Computed values

* Co2AgAl (P3m1): PET-OMat-S (machine-learned potential) frequency of the lowest Γ-point optical mode (negative values denote imaginary frequencies) 72.28 1/cm
* Nb4Mo (I4/m): MACE-MPA-0 (machine-learned potential) frequency of the lowest Γ-point optical mode (negative values denote imaginary frequencies) 146.0 1/cm
* Ni2ZrGe2 (P4/nmm): GGA-PBEsol frequency of the lowest Γ-point optical mode (negative values denote imaginary frequencies) 79.70 1/cm
* Ga3Al2As4Sb (Cm): PET-OMAD-S (machine-learned potential) frequency of the lowest Γ-point optical mode (negative values denote imaginary frequencies) 57.74 1/cm
* sodium hexachlorozirconate(IV) (Na2ZrCl6) (R-3): rVV10 frequency of the lowest Γ-point optical mode (negative values denote imaginary frequencies) 41.93 1/cm
* LaY2Cu (P4/mmm): MACE-MPA-0 (machine-learned potential) frequency of the lowest Γ-point optical mode (negative values denote imaginary frequencies) 54.48 1/cm
* BaAgAsTe3 (P21/m): GGA-PBEsol frequency of the lowest Γ-point optical mode (negative values denote imaginary frequencies) 28.75 1/cm
* YRh2As2 (P4/nmm): GGA-PBEsol frequency of the lowest Γ-point optical mode (negative values denote imaginary frequencies) 64.88 1/cm
* Ca2AsH (P4/nmm): SevenNet-l3i5 (machine-learned potential) frequency of the lowest Γ-point optical mode (negative values denote imaginary frequencies) 66.24 1/cm
* NiCu2Zn3 (P-3m1): GGA-PBEsol frequency of the lowest Γ-point optical mode (negative values denote imaginary frequencies) 62.02 1/cm
* Ba2Ag2AsSb (P-6m2): PET-MAD-S 1.6+D3(BJ) (machine-learned potential) frequency of the lowest Γ-point optical mode (negative values denote imaginary frequencies) 59.27 1/cm
* Fe4Co4Ni5 (I4/m): MEAM (force field) frequency of the lowest Γ-point optical mode (negative values denote imaginary frequencies) 125.7 1/cm
* CsMgBi (P4/nmm): GGA-PBEsol frequency of the lowest Γ-point optical mode (negative values denote imaginary frequencies) 46.20 1/cm
* RaAs2O6 (P-31m): PET-MAD-S 1.6 (machine-learned potential) frequency of the lowest Γ-point optical mode (negative values denote imaginary frequencies) 87.77 1/cm
* EuHg3 (P6_3/mmc): GGA-PBEsol (remark: not the ground state) frequency of the lowest Γ-point optical mode (negative values denote imaginary frequencies) 18.60 1/cm
* BaPtAl2 (Cmcm): GGA-PBEsol frequency of the lowest Γ-point optical mode (negative values denote imaginary frequencies) 56.77 1/cm